Computed values

Compound, Symmetry, System, Theory, Remark, Result
Ga2 Hf1 Y2, "P4/mbm, no. 127", "(100) facet, 18.2 Å film", r²SCAN, -, work function φ 3.16 eV
Cl2 I1 K3, "P-3m1, no. 164", -, LDA, doubtful: it includes the strain energy of another functional's geometry, E_f -2.02 eV/atom
S3 Se1 Sn1 Zr1, "P1, no. 1", "indium substituting for tin (In_Sn) (5-fold site), 1 in 4", rVV10, -, "near-Fermi-level density of states (DOS, window half-width ≈ 0.4 eV) 0.354 states/eV per atom"
La1 Sb2 Ti1, "P4/nmm, no. 129", "(101) facet, 11.9 Å film", OFR2, doubtful: it includes the strain energy of another functional's geometry, surface energy per unit area 1.03 J/m²
Al2 N8 Si3 Zn3, "Pm, no. 6", "carbon substituting for nitrogen (C_N) (site 7 of 8), 6.25% C", HSE12s, -, "near-Fermi-level density of states (DOS, window half-width ≈ 0.4 eV) 0.067 states/eV per atom"
InGa3Se3S, -, "neutral Se vacancy (next to 1 Ga and 2 In) in a sheet, 32-atom cell, from the pure elements", BLYP, doubtful: it includes the strain energy of another functional's geometry, defect formation enthalpy ΔHf 1.04 eV
Nb1 Si6 Ti5, "Immm, no. 71", "neutral nitrogen interstitial (N_i), 24-atom cell", r2SCAN+SOC, -, "near-Fermi-level density of states (DOS, window half-width ≈ 0.4 eV) 0.507 states/eV per atom"
Ag1 Pd7, "Fm-3m, no. 225", "neutral helium interstitial (He_i), 32-atom cell, Pd-rich", r²SCAN, -, defect formation enthalpy ΔHf 3.61 eV
In2GaP2Sb, Imm2, "(010) surface, 12.5 Å film", vdW-DF-C09, -, E_vac − E_CBM 3.73 eV
Cu1 S4 Sn2, "Fd-3m, no. 227", -, LDA, -, "near-Fermi-level density of states (DOS, window half-width ≈ 0.4 eV) 0.377 states/eV per atom"
Mo1 Nb2 Zn1, "P4/mmm, no. 123", "(110) facet, 9.2 Å film", TASK, -, work function φ 4.36 eV
Mg4HgPbSe4Te2, Cm, -, GLLB-SC, doubtful, me* 0.30 m₀
Ag4 Ti1, "Immm, no. 71", -, r²SCAN, -, elastic-constant Debye temperature TD 261.4 K
Ni8 Sb1, "I4/mmm, no. 139", "(110) facet, 10.6 Å film", vdW-DF-C09, -, magnetic moment per atom 0.24 μ_B/atom
LiHg2AlSe4, I-4, "neutral Hg-on-Li antisite, 40-atom cell, from the pure elements", HSE, doubtful: it includes the strain energy of another functional's geometry, defect formation enthalpy ΔHf 2.93 eV
GaAl2PSb2, P3m1, -, MS-PBEl, -, calculated energy of the lowest unoccupied state relative to the highest occupied state 0.000 eV
thallium tetracyanoborate, "C2/c, no. 15", "neutral nitrogen antisite on the boron site (N_B), 40-atom cell", HSE, -, calculated widest band gap in the vicinity of the Fermi level 3.761 eV; calculated energy of the lowest unoccupied state relative to the highest occupied state 3.761 eV
Al2 B7 C1 Mo2, "Fmm2, no. 42", close pair, HISS, -, "near-Fermi-level density of states (DOS, window half-width ≈ 0.4 eV) 0.183 states/eV per atom"
C4 N3 O1 Ti8, "R-3m, no. 166", "neutral titanium vacancy defect (Vac_Ti) (next to 3 C, 2 N and 1 O), 32-atom cell", OFR2, -, "near-Fermi-level density of states (DOS, window half-width ≈ 0.4 eV) 0.284 states/eV per atom"
As2 Ba1 Ir1 Ru1, "I-4m2, no. 119", -, PET-OMat-S (machine-learned potential), -, volume 22.0 Å^3/atom
Sn1 Ti1 V1, "I4/mmm, no. 139", "(001) facet, 7.1 Å film", HSE12s, -, "near-Fermi-level density of states (DOS, window half-width ≈ 0.2 eV) 0.525 states/eV per atom"
copper germanium sulfide, "Cmc21, no. 36", "silicon substituting for germanium (Si_Ge), 1 in 6", r²SCAN, -, ΔE_sub -0.86 eV
Bi4 Mg1 O8, "P1, no. 1", "tin substituting for bismuth (Sn_Bi) (site 3 of 4), 1 in 8", HSE, -, ΔE_sub -1.73 eV
Ca1 Pd7, "Fm-3m, no. 225", "cobalt substituting for palladium (Co_Pd) (next to 12 Pd), 1 in 28", r²SCAN, doubtful, spin polarization ratio near the Fermi energy -24.25 %; total spin moment ms of the cell 7.7 μ_B